DFT results

At the r2SCAN meta-GGA level, a V_O carrying 2 extra H atoms near the Al₂O₃/Ge(001) heterointerface (0.4 Å into the amorphous Al2O3 from interface 1, the upper (001) face of Ge against Al2O3) (remark: one site in one model; one charge is only metastable; the passivant doesn't stay bonded at the defect; the same calculation in HSE06 missed its lab check) shows a transition level above valence band of Ge (0/-1) of 1.83 eV and a transition level above valence band of Ge (0/-2) of 1.20 eV.